First-principles data

At the RPBE level, the (11-20) surface of CoCu (P-6m2) (4.9 Å film) shows a calculated band gap of 0.0 eV.

At the PBE+D3(BJ) level, an ultrathin sheet of rhombohedral molybdenum disulphide (4 layers) shows a cleavage energy of 0.6 J/m2.

At the DFT (PBE) level, a slab cut parallel to the (10-10) plane of iron monosilicide (about 7 Å thick, with Ge for the outermost Si) shows a work function of 4.5 eV.

According to HSE06 hybrid DFT, monoclinic ordered Bi2S1.5Te1.5(010) surface (Cm, No. 8) (8.4 Å film) has an ionization potential of 5.3 eV.

According to DFT (PBE), iodine substituting for selenium (site 1 of 4) in trigonal ordered Hf0.75Zr0.25Se2 (P-3m1, No. 164) (4.17% I) (remark: doubtful) has a net spin moment of the cell of 0.472 μB and a largest spin moment on one atom of 0.148 μB.

According to DFT (PBE), rhombohedral perovskite BiAlO3(11-20) surface (5.4 Å film) has a calculated band gap of 2.5 eV.

According to r2SCAN meta-GGA, monoclinic Ni3Sn4(110) surface (C2/m, No. 12) (7.6 Å film) has a mean distance to the nearest neighbour of 2.528 Å, a distance between the film's outermost nuclei of 6.948 Å and a shortest distance between two atoms of 2.496 Å.

According to DFT (PBEsol), tetragonal BaSrHfTiO6 (I-4, No. 82) (remark: doubtful: the cell and its end members may not have kept one structure) has an energy of mixing from BaSrHf2O6 and BaSrTi2O6 in the I-42m structure of 6.038 meV/atom.

According to DFT (PBE), orthorhombic nickel monosilicide(001) surface (Pmmn, No. 59) (4.7 Å film) has a work function of 4.5 eV. As measured, NiSi (Pnma) has a work function of 4.82 eV.

At the HSE06@PBE level, trigonal KAgBr2(10-10) surface (P-3m1, No. 164) (11.0 Å film) shows a calculated band gap of 3.4 eV.

At the r2SCAN meta-GGA level, a neutral oxygen vacancy (3-fold site) in ferroelectric orthorhombic zirconium dioxide (24-atom cell) shows a mean outward shift of the defect site's first shell of neighbours of 0.011 Å and a largest shift of a host atom of 0.078 Å.

According to DFT (PBEsol), orthorhombic BaSrZrTiO6 (Pmm2, No. 25) has a calculated band gap of 2.3 eV.